CdIn30TcSe40S8 (space group P1, No. 1); r2SCAN+rVV10; calculated energy band gap: 0.52 eV
CuAl2PN4 (space group I-4); r2SCAN meta-GGA; shear modulus: 126 GPa; Young's modulus E: 318 GPa
TiMoAl2Si2 (space group Pmma, No. 51); r2SCAN meta-GGA; shear modulus: 73 GPa; Young's modulus E: 188 GPa
La4BiAs3 (space group I4/mmm, No. 139); r2SCAN+rVV10; magnetization M: 0.00 Bohr magnetons per atom